Simulation summary

- YNi2B2C [No. 139], neutral yttrium monovacancy, 30-atom supercell, referenced to the pure elements: DFT (PBEsol) defect formation enthalpy ΔHf 4.91 eV
- SrMg5Zn2 [No. 71], neutral magnesium monovacancy (9-fold site), 24-atom supercell, referenced to the pure elements: PET-MAD-S 1.6 (machine-learned potential) defect formation enthalpy ΔHf 1.13 eV
- Ag15In4Sb [No. 123], neutral silver monovacancy (site 4 of 6), 40-atom supercell, referenced to the pure elements: r²SCAN+D4 defect formation enthalpy ΔHf 0.76 eV
- Ge7C [No. 215], neutral carbon monovacancy, supercell size: 32 atoms, chemical potential limit: C-rich: optB88-vdW (remark: doubtful: it includes the strain energy of another functional's geometry) defect formation enthalpy ΔHf -0.63 eV
- Ga4NP2Sb [Pmm2], neutral Ga vacancy (next to 4 P), 32-atom cell, from the pure elements: DFT (r2SCAN) defect formation enthalpy ΔHf 3.11 eV
- InSb3SeTe5 [No. 160], neutral selenium on the antimony site (site 3 of 3), 40-atom supercell, referenced to the pure elements: r²SCAN+D3(BJ) defect formation enthalpy ΔHf 1.15 eV
- Hf2Pt2S3Se5, neutral selenium monovacancy (site 3 of 3) in a sheet, 36-atom supercell, referenced to the pure elements: DFT-LDA (remark: doubtful: it includes the strain energy of another functional's geometry) defect formation enthalpy ΔHf 1.78 eV
- Cs2Hg3I8 [Cm], neutral Cs vacancy, 26-atom cell, from the pure elements: DFT-LDA (remark: doubtful: it includes the strain energy of another functional's geometry) defect formation enthalpy ΔHf 4.55 eV